According to r²SCAN+rVV10, BaSrTiS4 (P21/m) has a calculated band gap of 2.50 eV.

According to DFT (r2SCAN), BaBi2O5 (Cmcm, orthorhombic) has a calculated band gap of 0.00 eV.